Simulation summary

monoclinic gallium oxide, Ga-site Li next to a missing O atom, CN(Ga site) = 6 O at 2.00 Å on average, CN(O site) = 3 Ga at 1.87 Å on average, total moment 1 μ_B in the -1 charge state and 0 μ_B in the -2 charge state, using the metastable structure of the -1 charge state
functional: DD-r2SCAN
remark: one charge is never the lowest (negative U); the host also self-traps holes; such values missed their lab check
classical (Franck-Condon) emission energy for radiative hole capture at charge -2: 1.99 eV
optical ionization energy (vertical) for hole detrapping from charge -1: 4.91 eV

the reaction Ni(iPr-dad)2* → Ni(CH3CH(CH3)NCHCHNC(CH3)CH3)(iPr-dad)* + H* on Al/Ni-terminated NiAl(110) precovered with 0.6 iPr-dad per nm², 1.64 nm² cell, iPr-dad: 1,4-diisopropyl-1,4-diazabutadiene
functional: harmonic transition-state theory on RPBE//rev-vdW-DF2
remark: any barrier to entering the layer is left out; may be too fast, as any rise to the separated fragments isn't counted
log10 of the probability of reaction per impinging gas molecule at 300 °C, provided the layer does not block it: -24.3

amorphous In-Ga-Zn oxide (In:Ga:Zn = 1:3:2), O atom (neighbours Ga at 1.85 Å (which has 4 O), Ga at 1.88 Å (4 O), Zn at 1.96 Å (4 O); 3.54 Å from the defect) at an O vacancy (charge 0; the missing O was bonded to 1 Ga and 3 Zn; nearest metals Zn at 1.2 Å, Ga at 1.4 Å, Zn at 3.0 Å, Zn at 3.2 Å and Ga at 3.2 Å)
functional: HSE06 ΔSCF on r2SCAN geometries
remark: not checked against measurements; a learned potential made the glass; includes a lasting rearrangement of the glass
O 1s chemical shift in binding energy, referenced to the average of all O sites in the defect-free film: -0.05 eV

a-HfO2/a-Al2O3 stack, O atom (bonded to 2 Al at 1.75 to 1.76 Å and 1 Hf at 2.11 Å; 2.4 Å from the defect's centre; 0.9 Å into the amorphous Al2O3 from the interface) at interstitial H (charge -1; 0.1 Å into the amorphous HfO2 from the interface) in a stack
functional: PBEsol ΔSCF on HSE06 geometries
remark: atoms' shifts narrowly missed their lab check; one small model of the interface; includes a wider rearrangement of the stack
O 1s core-level shift relative to the same atom in the defect-free structure: -0.49 eV
ΔEB^initial(O 1s) vs. the same atom without the defect: -0.50 eV
final-state relaxation contribution to the O 1s BE shift vs. the same atom with no defect: 0.01 eV

gaseous ReO3H, name: hydridotrioxorhenium
functional: binary-encounter-Bethe (BEB) theory on G0W0 levels//ωB97X-D3(BJ)
remark: not checked against measurements
total electron ionization (EI) cross-section maximum: 9.05 Å²
E(σ_max) for electron-impact ionization: 94 eV

InP (F-43m) with 6.25% of the In atoms replaced by Tl (1.2×10²¹ cm⁻³), neutral dopants in a periodic supercell, lattice constants fixed at the undoped r2SCAN+rVV10 values, without SOC
functional: LAK on r2SCAN geometries
remark: not checked against measurements
conduction band velocity renormalization v/v_undoped at the nominal Fermi level for one electron per dopant (corrected for Brillouin-zone folding): 0.98
unfolded CB spectral weight at EF assuming 1 e⁻ per dopant: 60 %
Tl-derived fraction of the conduction band (CB) at the nominal Fermi level for one electron per impurity: 23 %
fraction of the conduction band on the replaced host atom prior to doping, at the filling level for one electron per dopant: 3.9 %

exchange reaction RuCl4(g) + SiH(CH3)3(g) → RuHCl3(g) + SiCl(CH3)3(g)
functional: PBE0-D3(BJ)//ωB97X-D3(BJ)
remark: not checked against measurements; a ground state's spin is unsure
activation enthalpy at 298 K relative to the separated reactants on the singlet surface: 18.7 kJ mol⁻¹

clean Cu(111), F atom (bonded to Ga) of intact adsorbed GaF3, surface coverage 1.14 nm⁻²
functional: RPBE ΔSCF on r2SCAN+rVV10 geometries
remark: not checked against measurements
ΔBE(F 1s) vs. F bonded to Ga in GaF3(g) (adsorbate-free surface work function Φ added): -4.80 eV

single Pd adatom at a square-microfacet (A-type) step on the Co(0001) surface
functional: r2SCAN+rVV10
remark: this method missed its lab check on barriers
upper-terrace surface diffusion activation energy, hop mechanism: 0.163 eV
migration barrier along the step bottom, by hopping: 0.403 eV
step-descent barrier by hopping, from the upper step edge: 0.672 eV
excess energy of the hop-down transition state over the terrace-hop transition state: 0.525 eV
downhill exchange barrier at the step, from the upper edge: 0.126 eV
saddle-point energy for step descent by exchange relative to the terrace-diffusion saddle point: -0.022 eV

reaction Ir(CH2CHCHCH2)(Cp)* → Ir(CH2CHCCH2)(Cp)* + H* on Ir(211) precovered with 7.7 CO per nm², cell cross-section 1.82 nm^2
functional: r2SCAN+rVV10//rev-vdW-DF2
remark: the same calculation in rev-vdW-DF2 missed its lab check on clean surfaces' barriers; the clean surface was searched harder than the layer; it binds differently on the clean surface
transition-state destabilization relative to the clean surface, both energies referenced to the gas (positive = less stable): 2.25 eV

In-Ga-Zn oxide (amorphous, 2:1:1 metal atomic ratio), O atom (bonded to 2 In, 1 Ga and 1 Zn at 1.91 to 2.21 Å), pristine structure from quench run 8
functional: r2SCAN with semicore states
remark: such values missed their lab check; a learned potential made the glass; the sign means little, as η is near 1
oxygen-17 quadrupolar coupling C_Q: -2.92 MHz

the reaction Ni(dmap)2* → Ni(CH3N(CH3)CHCH(CH3)O)(dmap)* + H* on Ni/Si-terminated NiSi(111) precovered with 5.2 Cl per nm², 1.54 nm² cell, dmap: 1-dimethylamino-2-propoxide
functional: r2SCAN+rVV10//rev-vdW-DF2
remark: the same calculation in rev-vdW-DF2 missed its lab check on clean surfaces' barriers; the layer rearranges into a higher form than its reference, and a lower one may exist; the search may have missed a lower arrangement of the layer
activation energy (Ea) relative to the adsorbed reactant state: 1.26 eV
transition-state level on the energy profile, with the gas-phase reactant as zero: -1.66 eV

wurtzite GaN (P63mc), Be on Ga's site next to P on N's site, charge 0, spin 1/2, about Cs symmetry, nucleus: Ga with 3 N at 1.92 to 1.93 Å and 1 P at 2.25 Å, 2.25 Å from the atom with the most spin
functional: DD-PBE0 on HSE06 geometries
e²qQ/h for ⁶⁹Ga: 10.2 MHz
∫(ρ↑ − ρ↓) dV over the atom's Voronoi cell: 0.011 electrons

excess Zn atom in BPSG with B:P:Si = 3:2:14, mean over the most stable site of each cell
functional: DD-PBE0 on r2SCAN geometries
remark: not checked against measurements; the glass is a bond-switching model
ε(2+/+) − Ev: 5.30 eV
ε(+/0) − Ev: 5.45 eV

chlorine substituting for oxygen in amorphous gallium zinc oxide with Ga:Zn = 1:5, at an O site with original bond lengths of 1.80 and 1.82 Å (Ga–O) and 1.96 Å (Zn–O), EF at the CBM, relative to ½Cl2 and ½O2
functional: DFT-r2SCAN
remark: a learned potential made the glass; not checked against measurements; one site in one model; includes a lasting rearrangement of the glass
formation energy in charge state +1: 1.27 eV

amorphous In-Zn oxide (In:Zn = 5:1), O atom (bonded to 4 In; 3.45 Å from the defect) at an O vacancy (charge +2; the missing O was bonded to 3 In; nearest metals In at 1.9 Å, In at 2.0 Å, In at 2.2 Å, In at 3.7 Å and In at 3.9 Å)
functional: HSE06 on r2SCAN geometries
remark: such values missed their lab check; a learned potential made the glass
oxygen-17 quadrupolar coupling C_Q: 2.76 MHz

In-Ga-Zn oxide (amorphous, 10:1:1 metal atomic ratio), O atom (bonded to 2 In and 1 Zn at 1.99 to 2.08 Å), pristine structure from quench run 5
functional: LAK on r2SCAN geometries
remark: such values missed their lab check; a learned potential made the glass
oxygen-17 quadrupolar coupling C_Q: 4.37 MHz

rutile-type TiO2–ZrO2 superlattice with (101) interfaces, period of 1 + 3 cation planes, relaxed to zero stress, Pc symmetry, axes referred to ideal rutile
functional: DFT (LDA)
remark: the same calculation in PBEsol on the r2SCAN+rVV10 structure missed its lab check
high-frequency dielectric constant along a: 5.31
clamped-ion permittivity along the b axis: 5.40
optical dielectric constant along the c axis: 6.05

amorphous oxide of In and Ga in the atomic ratio 1:1, In atom (bonded to 5 O at 2.12 to 2.16 Å), pristine structure from quench run 8
functional: LAK on r2SCAN geometries
remark: such values missed their lab check, which had only other elements; a learned potential made the glass
¹¹⁵In NMR quadrupolar coupling parameter C_Q: 277 MHz

ditungsten carbide (W2C) (No. 162), Cl at an interstitial site, in equilibrium with HCl and H2 at 1 bar each, compound phases excluded
functional: PBEsol on rescaled r2SCAN geometries
remark: not checked against measurements
common logarithm of the equilibrium Cl-to-host atom ratio in solid solution at 100 °C: -89.2
common logarithm of the equilibrium Cl-to-host atom ratio in solid solution at 400 °C: -52.1
common logarithm of the equilibrium Cl-to-host atom ratio in solid solution at 800 °C: -34.9

reactant complex of the gas-phase protolysis YCp3 + N2H4 → Y(NH2NH)Cp2 + CpH, singlet state
functional: PW6B95-D3(BJ)//ωB97X-D3(BJ)
remark: not checked against measurements
ΔH(298 K) relative to separated reactants: -84.1 kJ mol⁻¹

hafnium carbide (HfC) (No. 225), Rh diffusion by exchange with a vacancy, occupying the Hf lattice site, associated with a missing Hf atom
functional: DFT-r2SCAN
remark: not checked against measurements; a lower path may be missing; activation energies built on it missed their lab check
3D migration barrier: 4.77 eV
peak energy of the highest impurity–vacancy exchange step, measured from the most strongly bound impurity–vacancy pair: 3.53 eV

single antimony atom on the (0001) face of rhenium
functional: transition-state theory on PBEsol with r2SCAN+rVV10's prefactor
remark: the same calculation in r2SCAN+rVV10 missed its lab check on barriers; only a scale, as the barrier is under 3 kT
surface-diffusion hop rate per path, lowest-barrier direction, 250 °C: 9.7e+10 s⁻¹
surface-diffusion hop rate per path, lowest-barrier direction, 400 °C: 1.7e+11 s⁻¹

Cu(hfac)(cod) adsorbed on Al-terminated θ-CuAl2(001) precovered with 13.7 H per nm², 1.83 nm² cell, cod: 1,5-cyclooctadiene, hfac: hexafluoroacetylacetonate
functional: rev-vdW-DF2
remark: the surface itself rearranges; the layer rearranges into a higher form than its reference, and a lower one may exist; an adsorbed state may be short-lived; it may split as it lands; may include a further rebuilding of the surface
smallest bond length between Cu of the adsorbate and Al of the surface: 3.00 Å
smallest bond length between O of the adsorbate and Al of the surface: 1.76 Å
smallest bond length between C of the adsorbate and Al of the surface: 2.13 Å
maximum Cu-C bond length within the adsorbate: 2.28 Å
longest C–C bond in the adsorbed species: 1.55 Å
Cu–O bond length in the adsorbate: 2.07 Å